DFT results

Calculations on Cl⁺ fragment ion production via e⁻ + GeFCl → GeF + Cl⁺ + 2e⁻ in the gas phase with PBE0-D3(BJ)//ωB97X-D3(BJ) (remark: not checked against measurements) yield a thermochemical threshold at 0 K of 17.19 eV.

Calculations on the protolytic elimination of HF from WF$_{6}$ + HCOOH to form W(HCOO)F$_{5}$ in the gas phase with ωB97X-D3(BJ) yield a W–F bond distance (reacting bond, first reactant) of 1.84 Å, a Mayer bond order (MBO) of the reactive W–F bond in the first reactant of 1.09, a q(W) (Hirshfeld, reactant 1) of 0.99 e, an internuclear distance of the reacting H–O bond in the second reactant of 0.97 Å and a Mayer bond order (MBO) of the reactive H–O bond in the second reactant of 0.95.

With CCSD(T)//PBE0-D3(BJ), we obtain for the gas-phase reaction AlMe2(OtBu) → AlMe2(OH) + Me2C=CH2 (remark: not checked against measurements) a ΔH(298 K) of reaction of 55.5 kJ mol⁻¹.

Calculations on the decomposition of surface-bound CH$_{3}$OH to surface-bound CH$_{3}$O and H on Rh(111) with 3.0 coadsorbed CH$_{2}$CHCH$_{2}$ per nm² (in-plane cell area 1.01 nm²) with r²SCAN+rVV10//rev-vdW-DF2 (remark: not checked against measurements; the slab's lower magnetic state isn't used) yield a reaction energy at infinite separation of the adsorbed species of -0.36 eV.

With HSE06 on r²SCAN geometries, we obtain for an O atom (bonded to 1 In, 1 Ga and 1 Zn; 2.60 Å from the defect) at an O vacancy holding two H (charge 0; as two H on metals; the missing O was bonded to 2 In and 1 Ga; nearest metals Ga at 1.7 Å, In at 2.0 Å, In at 2.4 Å, Ga at 3.3 Å and Zn at 3.8 Å) in reduced-density amorphous InGaZnO$_{4}$ (ρ = 4.75 g cm⁻³) (remark: such values missed their lab check; a learned potential made the glass) a ¹⁷O quadrupolar coupling constant C_Q of 4.10 MHz.

With r²SCAN+rVV10, we obtain for the reaction Si-O + H2O → Si-OH + H-O of one molecule with one Si-O bond in amorphous SiO$_{2}$ (low density) (averaged over 3 representative bonds) (remark: this method missed its lab check on reaction energies; the glass is a bond-switching model) a reaction energy relative to the gas-phase molecule and the pristine glass (negative = exothermic) of 0.34 eV.

With CCSD(T)//PBE0-D3(BJ), we obtain for the gas-phase reaction AlBr3 → AlBr2 + Br (remark: not checked against measurements) an enthalpy of bond dissociation at 298 K of 408.6 kJ mol⁻¹.

Calculations on Mn at the symmetric (11$\bar{2}$1)[1$\bar{1}$00] tilt GB in Ru (hcp) (sitting substitutionally on Ru positions, solute excess counted as 4.77 solute atoms per nm²) with r²SCAN + Landauer transport (remark: this method missed its lab check on pure metals' clean boundaries; the functionals differ widely on the added resistance; what a magnetic solute adds depends strongly on the functional; may not be converged) yield a segregation-induced change in GB specific resistance of 0.14 fΩ m², a specific resistance of 0.536 fΩ m², an electron reflection coefficient R (mean) of 45.7 % and a Landauer conductance per unit cross-sectional area of 0.8530 ×10¹⁵ S/m².

With r2SCAN, we obtain for interstitial F in wurtzite GaN [P63mc] (charge -1) a 3-atom average of the Ga net atomic charge (Bader) at 2.0 Å from the defect center of 1.69 e, a 3-atom average of the N net atomic charge (Bader) at 2.3 Å from the defect center of -1.58 e, a 3-atom average of the N net atomic charge (Bader) at 2.4 Å from the defect center of -1.61 e, a 3-atom average of the Ga net atomic charge (Bader) at 2.6 Å from the defect center of 1.61 e and a 3-atom average of the Ga net atomic charge (Bader) at 3.8 Å from the defect center of 1.61 e.

Calculations on AgCa [Cmcm, #63] with PBEsol (remark: not checked against measurements) yield a specific Sharvin conductance, (001) plane of 0.658 ×10¹⁵ S/m², a specific Sharvin conductance, (100) plane of 0.435 ×10¹⁵ S/m², a specific Sharvin conductance, (010) plane of 0.483 ×10¹⁵ S/m², a specific Sharvin conductance, (110) plane of 0.451 ×10¹⁵ S/m², a specific Sharvin conductance, (101) plane of 0.598 ×10¹⁵ S/m² and a specific Sharvin conductance, (011) plane of 0.642 ×10¹⁵ S/m².

Calculations on the isolated neutral Cl–Hg diatomic system (lowest state found, impact parameter b = 0, vs. E$_{cm}$) with scalar-relativistic ωB97M-V (remark: not checked against measurements) yield a closest-approach distance at 1 eV of 1.916 Å, a closest-approach distance at 3 eV of 1.805 Å, a closest-approach distance at 10 eV of 1.608 Å, a closest-approach distance at 30 eV of 1.374 Å, a closest-approach distance at 100 eV of 1.092 Å and a closest-approach distance at 300 eV of 0.852 Å.

With DD-r²SCAN, we obtain for In on Si's site in diamond cubic Si [Fd-3m] (net spin 1 μB at charge 0 and 0 μB at charge -1) (remark: depends on the cell's size; such values missed their lab check) a vertical luminescence energy for conduction-band electron capture, initial defect charge 0 of 0.97 eV, a vertical absorption energy for exciting an electron from the defect at charge -1 to the conduction band of 1.03 eV, an E$_{em}$ for hole capture at q = -1 (vertical, if radiative) of 0.12 eV and a vertical photoionization energy for hole emission from charge state 0 of 0.18 eV.

With ωB97M-V//ωB97X-D3(BJ), we obtain for e + YBr$_{3}$ → Br + YBr$_{2}$+ + 2e (dissociative ionization, gas phase) (remark: not checked against measurements) a thermochemical threshold at 0 K of 11.15 eV.

Calculations on Mo(CO)6 adsorbed on a full inhibitor layer of butylamine (bound by BuNH2 + OH* → C4H10N* + H2O; 3.6 per nm²) on amorphous Al$_{2}$O$_{3}$ film surface with an areal OH density of 7.2/nm² (A = 1.11 nm² per cell) with transition-state theory on r²SCAN+rVV10 (remark: not checked against measurements; one patch of a glass that a learned potential made; the slab has a lower form; with estimated vibrations) yield an Arrhenius parameter E$_{a}$ of molecular desorption at 250 °C of 0.43 eV, a log10(ν$_{des}$ / s⁻¹) for desorption of the intact molecule at 250 °C of 16.4, a decadic logarithm of the molecular desorption rate constant in s⁻¹ at 150 °C of 11.2, a decadic logarithm of the molecular desorption rate constant in s⁻¹ at 250 °C of 12.3 and a decadic logarithm of the molecular desorption rate constant in s⁻¹ at 350 °C of 12.9.

Calculations on Ta$_{i}$ in 3R-MoS$_{2}$ [R3m, #160] with r²SCAN+rVV10 with HSE06 band edges (remark: a lower state may be missing; a charge may not be stable) yield a zero-phonon energy for electron capture at a centre of charge +2 of 0.79 eV, an E$_{rel}$ (e⁻ capture at q = +2) of 0.06 eV and a free-to-bound emission linewidth at room temperature (electron capture in charge state +2) of 0.13 eV.

Calculations on a nearest-neighbor P$_{Si}$–F$_{C}$ pair in 4H-CSi (4H polytype, charge +2, on the C site with 4 Si at 1.89 Å and the Si site with 4 C at 1.89 to 1.90 Å, atom: F with 2 Si at 1.83 to 1.84 Å, part of the defect) with HSE06 ΔSCF on r²SCAN geometries (remark: such values missed their lab check, which had only other elements) yield a F 1s BE shift referenced to the fluorine-on-carbon defect with charge +1 of 0.37 eV.

With ωB97M-V//ωB97X-D3(BJ), we obtain for the gas-phase dissociative ionization e⁻ + Sn(O)Me2 → SnMe2⁺ + O + 2 e⁻ (remark: not checked against measurements) a thermochemical threshold at 0 K of 11.21 eV.

With PBEsol ΔSCF on r²SCAN+rVV10 geometries, we obtain for a Cl atom (bonded to O and Zr of the surface; accepting an H bond from O) of reacted Cl2 (split into Cl (on Zr) and ClHO (with OH from the slab, on Zr)) on hydroxylated ($\bar{1}$11) face of monoclinic-phase ZrO$_{2}$ bearing 4.5 bridging OH groups per square nanometer (at a coverage of 0.75/nm²) (remark: its lab check passed, but had no case like this; other products may be lower; less sure, as electrons probably drifted into a level that the hole pulls down) a Cl 2p3/2 binding energy (referenced to the vacuum level of the adsorbate-free surface, calibrated to one measured line) of 205.49 eV.

With ωB97M-V//ωB97X-D3(BJ), we obtain for the gas-phase reaction of RhH(CO)$_{3}$ with NH$_{3}$ giving the oxidative-addition product RhH$_{2}$(NH$_{2}$)(CO)$_{3}$ (remark: this method missed its lab check on transition metals' reaction enthalpies) a molar reaction enthalpy Δ$_{r}$H at T = 298 K of 89.0 kJ mol⁻¹, a reaction Gibbs energy Δ$_{r}$G at 100 °C and 1 bar of 140.6 kJ mol⁻¹, a reaction Gibbs energy Δ$_{r}$G at 200 °C and 1 bar of 154.8 kJ mol⁻¹, a reaction Gibbs energy Δ$_{r}$G at 300 °C and 1 bar of 168.8 kJ mol⁻¹ and a reaction Gibbs energy Δ$_{r}$G at 400 °C and 1 bar of 182.7 kJ mol⁻¹.

Calculations on an O atom (in C7H12HfNO; bonded to H and Hf, and to Hf of the surface) of the adsorbed product of the step O-Hf(C5H5)(NMe2)2* + H2O → O-Hf(C5H5)(NMe2)(OH)* + HNMe2 (earlier: HfCp(NMe2)3 binds at O-H and loses NMe2 as HNMe2) on hydroxylated monoclinic HfO2(-111), with 2.3 terminal OH and 2.3 bridging OH per nm² (coverage 0.76 per nm²) with r²SCAN+rVV10 (remark: the product may have lower forms) yield an O-H bond distance of 0.96 Å, an O-Hf bond distance of 2.10 Å, a bond length between adsorbate O and surface Hf of 2.16 Å and a z − z(top heavy atom of the adsorbate-free surface) of 0.5 Å.

Calculations on an O atom (bonded to 1 In and 3 Zn; 3.60 Å from the defect) at an O vacancy holding one H (charge -1; as H on metal; the missing O was bonded to 2 In and 2 Zn; nearest metals Ga at 1.6 Å, In at 1.6 Å, Zn at 2.1 Å, Ga at 3.2 Å and Zn at 3.4 Å) in amorphous InGaZnO_x (In/Ga/Zn molar ratio 3/1/1) with LAK on r²SCAN geometries (remark: such values missed their lab check; a learned potential made the glass; it may ionize in a larger cell; metals trap two of the electrons, and in HSE06 such forms are almost never as stable as charge +1; the sign means little, as η is near 1) yield a ¹⁷O quadrupolar coupling constant C_Q of 0.93 MHz.

With ωB97M-V//ωB97X-D3(BJ), we obtain for the gas-phase reaction TiF$_{4}$(AsH$_{3}$)⁻ → TiF$_{4}$⁻ + AsH$_{3}$ (remark: not checked against measurements) a ΔE of dissociation at 0 K of 0.16 eV.

With a collision-limit estimate on CCSD(T)//PBE0-D3(BJ), we obtain for the gas-phase reaction BMe2(dmp) → BMe2 + dmp (dmp: 3-dimethylaminopropyl) (remark: not checked against measurements) an upper limit of log10 k∞ (k∞ in s⁻¹) at 200 °C of -31.5, an upper limit of log10 k∞ (k∞ in s⁻¹) at 300 °C of -22.1 and an upper limit of log10 k∞ (k∞ in s⁻¹) at 400 °C of -15.4.

With BEEF-vdW on rescaled rev-vdW-DF2 geometries, we obtain for the Pt_Ti point defect 1.3 Å beneath the Al-terminated (110) surface of γ-TiAl (hkl relative to the axes of the 4-atom unit cell) (remark: the same calculation in rev-vdW-DF2 missed its lab check on pure metals) a Pt_Ti defect formation energy with chemical potentials from solid Pt and solid Ti of -1.14 eV and an impurity segregation energy, E(this site) − E(same site type 4.2 Å deep) of -0.37 eV.

Calculations on the etch step (*Si)2Ge(OH)2 + H2O(g) + H2O(g) → (*Si)Ge(OH)3 + *SiH + H2O(g) (H2O breaking the Ge-Si back bond, with a second H2O as the proton's relay; once the site has reacted with 1 H2O) on Si0.5Ge0.5(100)-(2×1), with one H on each dimer atom (at the Ge that starts bonded to O at 1.79, O at 1.81, Si at 2.40 and Si at 2.41 Å, whose 2.40 Å bond breaks, 1.22 nm² cell) with HSE06-D3(BJ)//r²SCAN+rVV10 with a ωB97M-V cluster correction (remark: r2SCAN+rVV10 missed its lab check on barriers; one random arrangement of the alloy) yield an activation energy from the adsorbed state of 2.41 eV, a ΔE$_{TS}$ vs. isolated reactants of 1.40 eV and an E$_{a}$,rev (from adsorbed products) of 1.83 eV.

Calculations on CH$_{3}$NCCH$_{2}$ on Si-terminated CoSi$_{2}$(111) with rev-vdW-DF2 yield a ZPE change on adsorption of 0.08 eV, a net atoms-in-molecules (AIM) charge of the adsorbate of -1.14 e, a work-function difference between the surface with and without the adsorbate, one adsorbate per 1.12 nm² of -0.85 eV and a highest harmonic vibrational frequency of the adsorbate of 3034 1/cm.

With r2SCAN, we obtain for a Ga atom (bonded to 4 O; 3.32 Å from the defect) at interstitial H (charge +1; as a hydroxyl; nearest metals Zn at 2.2 Å, Zn at 2.5 Å, Zn at 2.5 Å, In at 2.7 Å and Zn at 3.1 Å) in amorphous InGaZnO_x (In/Ga/Zn molar ratio 1/1/2) (remark: not checked against measurements; a learned potential made the glass; without the cell's charged background, about 0.2 eV higher per unit of positive charge; with the core hole its sign may differ) an initial-state Ga 1s binding energy relative to the average for gallium in the defect-free film of -0.38 eV and an initial-state Ga 1s core-level binding energy shift relative to the same atom in the defect-free structure of 0.08 eV.

Calculations on wurtzite AlN doped with 50% Sc on the cation sites, with the dopants aligned in continuous columns along the c axis (σ = 0, Al$_{24}$Sc$_{24}$N$_{48}$ cell, uniform +P → layered hexagonal → −P switching) with r²SCAN+rVV10 (remark: this method missed its lab check; real films switch at far lower fields) yield an E$_{c}$,int from the path's maximum slope, forward direction of 6.7 MV/cm and an intrinsic coercive field for backward switching, from the steepest slope of the energy path of 6.7 MV/cm.

Calculations on the gas-phase dissociative electron attachment e⁻ + BF3(thf) → BF2(thf)⁻ (as loosely held pieces) + F (thf: tetrahydrofuran) with PBE0-D3(BJ)//ωB97X-D3(BJ) (remark: not checked against measurements) yield a thermochemical threshold at 0 K of 6.49 eV.

Calculations on an O atom (bonded to 2 In and 2 Zn; 3.63 Å from the defect) at interstitial H (charge +1; as a hydroxyl; nearest metals Zn at 2.4 Å, In at 2.5 Å, In at 2.6 Å, In at 2.7 Å and In at 2.7 Å) in amorphous InGaZnO_x (In/Ga/Zn molar ratio 4/1/1) with HSE06 on r²SCAN geometries (remark: such values missed their lab check; a learned potential made the glass) yield a ¹⁷O quadrupolar coupling constant C_Q of 2.25 MHz.

With rev-vdW-DF2, we obtain for an ordered monolayer of the amine C18H39N (R-NH2 → RNH2*, R = octadecyl) on bare anatase TiO2(101) (3.45 molecules per nm², 2 per cell) (remark: this kind of calculation missed its lab check; such tilts were far too large) an average inclination of the tails to the substrate normal of 53 deg.

Calculations on vacancy-compensated Al-doped Pca2₁ HfO$_{2}$, Al on 6.25% of cation sites and vacancies on 1.56% of O sites (-1% biaxial strain relative to the polar phase's (001) plane, lowest-energy orientation for this phase, one Hf$_{30}$Al$_{2}$O$_{63}$ SQS cell) with PBEsol (remark: not checked against measurements) yield an energy relative to the polar orthorhombic Pca2_1 film of 0.0 meV per formula unit.